Calculated properties

formula & symmetry & case & method & remark & result \\
\hline
Y2MgCu2 & P4/mbm & r2SCAN-optimized geometry & DFT (PBEsol) & - & product of bulk resistivity and electron mean free path for current along a, with constant mean free path 12.0 ×10⁻¹⁶ Ω m²; ρ₀λ product along c (constant mean free path approximation) 13.0 ×10⁻¹⁶ Ω m²; ρ_0λ from the directionally averaged conductivity in the constant-mean-free-path approximation 12.3 ×10⁻¹⁶ Ω m² \\
Ta2N & P-31m & r2SCAN structure & LAK & - & product of bulk resistivity and electron mean free path for current along a, with constant mean free path 25.7 ×10⁻¹⁶ Ω m²; ρ₀λ product along c (constant mean free path approximation) 10.1 ×10⁻¹⁶ Ω m²; ρ_0λ from the directionally averaged conductivity in the constant-mean-free-path approximation 17.0 ×10⁻¹⁶ Ω m² \\
NiCo2S4 & Fd-3m & r2SCAN structure & r2SCAN meta-GGA & - & ρ₀λ figure of merit in the constant-mean-free-path approximation 22.2 ×10⁻¹⁶ Ω m² \\
Lu2ReC2 & Pnma & r2SCAN structure, axes b < a < c & HSE06 hybrid DFT & - & product of bulk resistivity and electron mean free path for current along a, with constant mean free path 22.2 ×10⁻¹⁶ Ω m²; (ρ₀λ)_b, constant mean free path 21.8 ×10⁻¹⁶ Ω m²; ρ₀λ product along c (constant mean free path approximation) 40.3 ×10⁻¹⁶ Ω m²; ρ_0λ from the directionally averaged conductivity in the constant-mean-free-path approximation 25.9 ×10⁻¹⁶ Ω m² \\
LuPtAs & P63/mmc & r2SCAN structure & DFT (PBEsol) & - & product of bulk resistivity and electron mean free path for current along a, with constant mean free path 44.6 ×10⁻¹⁶ Ω m²; ρ₀λ product along c (constant mean free path approximation) 15.2 ×10⁻¹⁶ Ω m²; ρ_0λ from the directionally averaged conductivity in the constant-mean-free-path approximation 27.2 ×10⁻¹⁶ Ω m² \\
Cu3Al & Pmmn & r2SCAN structure, axes a < c < b & r2SCAN meta-GGA & - & product of bulk resistivity and electron mean free path for current along a, with constant mean free path 6.80 ×10⁻¹⁶ Ω m²; (ρ₀λ)_b, constant mean free path 8.56 ×10⁻¹⁶ Ω m²; ρ₀λ product along c (constant mean free path approximation) 7.93 ×10⁻¹⁶ Ω m²; ρ_0λ from the directionally averaged conductivity in the constant-mean-free-path approximation 7.69 ×10⁻¹⁶ Ω m² \\
Sr3Ir4Sn4 & I-43m & r2SCAN-optimized geometry & r2SCAN meta-GGA & - & ρ₀λ figure of merit in the constant-mean-free-path approximation 30.3 ×10⁻¹⁶ Ω m² \\
Zr5Sn3S & P63/mcm & r2SCAN structure & r2SCAN+SOC & - & product of bulk resistivity and electron mean free path for current along a, with constant mean free path 45.4 ×10⁻¹⁶ Ω m²; ρ₀λ product along c (constant mean free path approximation) 20.5 ×10⁻¹⁶ Ω m²; ρ_0λ from the directionally averaged conductivity in the constant-mean-free-path approximation 32.3 ×10⁻¹⁶ Ω m² \\
ScRhSi & Pnma & r2SCAN structure, axes b < a < c & DFT (PBEsol) & - & product of bulk resistivity and electron mean free path for current along a, with constant mean free path 32.7 ×10⁻¹⁶ Ω m²; (ρ₀λ)_b, constant mean free path 18.0 ×10⁻¹⁶ Ω m²; ρ₀λ product along c (constant mean free path approximation) 27.2 ×10⁻¹⁶ Ω m²; ρ_0λ from the directionally averaged conductivity in the constant-mean-free-path approximation 24.4 ×10⁻¹⁶ Ω m² \\
ZrNi2Al5 & I4/mmm & - & LAK & not checked against measurements & product of bulk resistivity and electron mean free path for current along a, with constant mean free path 13.4 ×10⁻¹⁶ Ω m²; ρ₀λ product along c (constant mean free path approximation) 35.6 ×10⁻¹⁶ Ω m²; ρλ averaged over directions at constant λ 16.9 ×10⁻¹⁶ Ω m² \\
YPdZn & P-62m & r2SCAN structure & r2SCAN meta-GGA & - & product of bulk resistivity and electron mean free path for current along a, with constant mean free path 20.1 ×10⁻¹⁶ Ω m²; ρ₀λ product along c (constant mean free path approximation) 9.09 ×10⁻¹⁶ Ω m²; ρ_0λ from the directionally averaged conductivity in the constant-mean-free-path approximation 14.3 ×10⁻¹⁶ Ω m² \\
ScRu3C & Pm-3m & r2SCAN-optimized geometry & HSE06 hybrid DFT & - & ρ₀λ figure of merit in the constant-mean-free-path approximation 15.3 ×10⁻¹⁶ Ω m² \\
EuGe2-type barium disilicide & - & r2SCAN-optimized geometry & LAK & - & product of bulk resistivity and electron mean free path for current along a, with constant mean free path 29.9 ×10⁻¹⁶ Ω m²; ρ₀λ product along c (constant mean free path approximation) 38.9 ×10⁻¹⁶ Ω m²; ρ_0λ from the directionally averaged conductivity in the constant-mean-free-path approximation 32.4 ×10⁻¹⁶ Ω m² \\
δ-Ni2Al3 & P-3m1 & - & TASK & not checked against measurements & product of bulk resistivity and electron mean free path for current along a, with constant mean free path 12.6 ×10⁻¹⁶ Ω m²; ρ₀λ product along c (constant mean free path approximation) 22.1 ×10⁻¹⁶ Ω m²; ρλ averaged over directions at constant λ 14.7 ×10⁻¹⁶ Ω m² \\
TiPt8 & I4/mmm & - & r2SCAN meta-GGA & not checked against measurements & product of bulk resistivity and electron mean free path for current along a, with constant mean free path 7.87 ×10⁻¹⁶ Ω m²; ρ₀λ product along c (constant mean free path approximation) 7.00 ×10⁻¹⁶ Ω m²; ρλ averaged over directions at constant λ 7.56 ×10⁻¹⁶ Ω m² \\
Pt5ZnP & P4/mmm & r2SCAN-optimized geometry & LAK & - & product of bulk resistivity and electron mean free path for current along a, with constant mean free path 15.0 ×10⁻¹⁶ Ω m²; ρ₀λ product along c (constant mean free path approximation) 14.5 ×10⁻¹⁶ Ω m²; ρ_0λ from the directionally averaged conductivity in the constant-mean-free-path approximation 14.9 ×10⁻¹⁶ Ω m² \\
α-Rh2As & - & r2SCAN-optimized geometry & HSE06 hybrid DFT & - & ρ₀λ figure of merit in the constant-mean-free-path approximation 10.4 ×10⁻¹⁶ Ω m² \\
LiRhAl2 & Fm-3m & - & LAK & not checked against measurements & ρ₀λ figure of merit in the constant-mean-free-path approximation 8.37 ×10⁻¹⁶ Ω m² \\
HfCuSiAs & P4/nmm & r2SCAN-optimized geometry & HSE06 hybrid DFT & - & product of bulk resistivity and electron mean free path for current along a, with constant mean free path 23.4 ×10⁻¹⁶ Ω m²; ρ₀λ product along c (constant mean free path approximation) 84.5 ×10⁻¹⁶ Ω m²; ρ_0λ from the directionally averaged conductivity in the constant-mean-free-path approximation 30.8 ×10⁻¹⁶ Ω m² \\
LaPd2Ge2 & I4/mmm & r2SCAN-optimized geometry & r2SCAN+SOC & - & product of bulk resistivity and electron mean free path for current along a, with constant mean free path 15.5 ×10⁻¹⁶ Ω m²; ρ₀λ product along c (constant mean free path approximation) 8.90 ×10⁻¹⁶ Ω m²; ρ_0λ from the directionally averaged conductivity in the constant-mean-free-path approximation 12.4 ×10⁻¹⁶ Ω m² \\
chalcopyrite TlCuSe2 & - & r2SCAN-optimized geometry & LAK & its Fermi surface is small, so slight doping could change this greatly; it has a gap, or nearly one, in some functional, so may be no metal & product of bulk resistivity and electron mean free path for current along a, with constant mean free path 2010 ×10⁻¹⁶ Ω m²; ρ₀λ product along c (constant mean free path approximation) 2920 ×10⁻¹⁶ Ω m²; ρ_0λ from the directionally averaged conductivity in the constant-mean-free-path approximation 2240 ×10⁻¹⁶ Ω m² \\
cubic Laves phase ZrMo2 & - & - & RPBE & not checked against measurements & ρ₀λ figure of merit in the constant-mean-free-path approximation 12.1 ×10⁻¹⁶ Ω m² \\
Zr4CuP & P4/mcc & r2SCAN-optimized geometry & r2SCAN+SOC & - & product of bulk resistivity and electron mean free path for current along a, with constant mean free path 21.6 ×10⁻¹⁶ Ω m²; ρ₀λ product along c (constant mean free path approximation) 13.0 ×10⁻¹⁶ Ω m²; ρ_0λ from the directionally averaged conductivity in the constant-mean-free-path approximation 17.7 ×10⁻¹⁶ Ω m² \\
YPt2Sn & P63/mmc & r2SCAN structure & r2SCAN+SOC & - & product of bulk resistivity and electron mean free path for current along a, with constant mean free path 12.7 ×10⁻¹⁶ Ω m²; ρ₀λ product along c (constant mean free path approximation) 31.8 ×10⁻¹⁶ Ω m²; ρ_0λ from the directionally averaged conductivity in the constant-mean-free-path approximation 15.9 ×10⁻¹⁶ Ω m² \\
SrCu2As2 & I4/mmm & r2SCAN-optimized geometry & r2SCAN+SOC & - & product of bulk resistivity and electron mean free path for current along a, with constant mean free path 17.7 ×10⁻¹⁶ Ω m²; ρ₀λ product along c (constant mean free path approximation) 24.4 ×10⁻¹⁶ Ω m²; ρ_0λ from the directionally averaged conductivity in the constant-mean-free-path approximation 19.4 ×10⁻¹⁶ Ω m² \\
nickelphosphide (trinickel phosphide) & - & r2SCAN-optimized geometry & DFT (PBEsol) & - & product of bulk resistivity and electron mean free path for current along a, with constant mean free path 25.2 ×10⁻¹⁶ Ω m²; ρ₀λ product along c (constant mean free path approximation) 10.2 ×10⁻¹⁶ Ω m²; ρ_0λ from the directionally averaged conductivity in the constant-mean-free-path approximation 16.9 ×10⁻¹⁶ Ω m² \\
PdBe5 & F-43m & r2SCAN-optimized geometry & r2SCAN meta-GGA & - & ρ₀λ figure of merit in the constant-mean-free-path approximation 24.4 ×10⁻¹⁶ Ω m² \\
Zr5Pb3Sn & P6_3/mcm & r2SCAN-optimized geometry & LAK & - & product of bulk resistivity and electron mean free path for current along a, with constant mean free path 32.5 ×10⁻¹⁶ Ω m²; ρ₀λ product along c (constant mean free path approximation) 14.9 ×10⁻¹⁶ Ω m²; ρ_0λ from the directionally averaged conductivity in the constant-mean-free-path approximation 23.3 ×10⁻¹⁶ Ω m² \\
ScPdGe & P-62m & r2SCAN structure & r2SCAN+SOC & - & product of bulk resistivity and electron mean free path for current along a, with constant mean free path 18.9 ×10⁻¹⁶ Ω m²; ρ₀λ product along c (constant mean free path approximation) 10.4 ×10⁻¹⁶ Ω m²; ρ_0λ from the directionally averaged conductivity in the constant-mean-free-path approximation 14.8 ×10⁻¹⁶ Ω m² \\
Y2CuGe6 & Amm2 & r2SCAN-relaxed structure, b < a < c & r2SCAN+SOC & - & product of bulk resistivity and electron mean free path for current along a, with constant mean free path 22.0 ×10⁻¹⁶ Ω m²; (ρ₀λ)_b, constant mean free path 20.5 ×10⁻¹⁶ Ω m²; ρ₀λ product along c (constant mean free path approximation) 37.1 ×10⁻¹⁶ Ω m²; ρ_0λ from the directionally averaged conductivity in the constant-mean-free-path approximation 24.8 ×10⁻¹⁶ Ω m² \\
TiP-type hafnium phosphide & - & r2SCAN-optimized geometry & HSE06 hybrid DFT & - & product of bulk resistivity and electron mean free path for current along a, with constant mean free path 22.9 ×10⁻¹⁶ Ω m²; ρ₀λ product along c (constant mean free path approximation) 38.1 ×10⁻¹⁶ Ω m²; ρ_0λ from the directionally averaged conductivity in the constant-mean-free-path approximation 26.4 ×10⁻¹⁶ Ω m² \\
Ru2Al3 & I4/mmm & - & r2SCAN+SOC & not checked against measurements & product of bulk resistivity and electron mean free path for current along a, with constant mean free path 13.9 ×10⁻¹⁶ Ω m²; ρ₀λ product along c (constant mean free path approximation) 33.6 ×10⁻¹⁶ Ω m²; ρλ averaged over directions at constant λ 17.2 ×10⁻¹⁶ Ω m² \\